Calculated properties

Q: What does rVV10 give for nickel perrhenate (NiRe2O8) (P-3m1) (biaxially strained by +2% in the (0001) plane)?
A: The atomic volume is 15.4 Å³ per atom.

Task: estimate the PET-MAD-S 1.6+D3(BJ) (machine-learned potential) result for Ga3PAs2 (I-4m2) (biaxially strained by +2.4% in the (001) plane).
Answer: lattice thermal conductivity (κxx + κyy + κzz)/3 at room temperature 29.93 W/m·K, κph(300 K) perpendicular to the c axis 33.73 W/m·K and mean phonon thermal conductivity κph at room temperature, excluding phonon-isotope scattering 30.55 W/m·K

Task: estimate the DFT-LDA result for KNaLiAlH6 (F-43m) (remark: doubtful: it includes the strain energy of another functional's geometry).
Answer: enthalpy of formation -0.38 eV per atom

Q: What does SevenNet-l3i5+D3(BJ) (machine-learned potential) give for LiZnSbO4 (I-4)?
A: The C44 is 31.76 GPa and the Poisson's ratio from the Hill-averaged bulk and shear moduli is 0.368.

Task: estimate the DFT (PBEsol) result for InAsSSe3 (P1).
Answer: incompressibility 21 GPa

Task: estimate the PET-OMat-S (machine-learned potential) result for Mg2Hf5Zr3Zn2 (Imm2).
Answer: enthalpy of formation -0.08 eV per atom

Task: estimate the DFT (PBEsol) result for ordered MgS0.2Se0.8 (I4/mmm) (biaxially strained by -0.75% in the (001) plane).
Answer: calculated direct band gap 2.139 eV

Task: estimate the rVV10 result for Zr2PbGeS6Se2 (Cm) (+1% biaxial strain in the (100) plane).
Answer: minimum optical phonon frequency ω_min at the Γ point (imaginary modes negative) 26.40 cm-1